Calculated properties

crystal & case & method & remark & ΔE$_B$(In 3d) with respect to the pristine-film In average [eV] \\
\hline
low-density amorphous structure of InGaZnO$_4$ at 4.75 grams per cubic centimetre & In atom (with a share of the trapped electrons; neighbours O at 2.14, 2.14, 2.20 and 2.31 Å; nearest metal Ga at 2.78 Å; 1.9 Å from the defect) at an O vacancy (charge 0; the missing O was bonded to 1 In, 1 Ga and 1 Zn; nearest metals Ga at 1.5 Å, In at 1.9 Å, Zn at 2.2 Å, Ga at 3.3 Å and Ga at 3.4 Å) & LAK ΔSCF on r2SCAN geometries & not checked against measurements; a learned potential made the glass & -0.97 \\